Q: What does r²SCAN give for HfC [P-3m1]?
A: The formation energy is -0.97 eV/atom.
Experimentally, HfC (fcc metal sublattice, Fm-3m) has a formation enthalpy of -208 kJ/mol (298 K).

Task: estimate the r²SCAN result for orthorhombic WVCN [Pmm2].
Answer: formation energy -0.66 eV/atom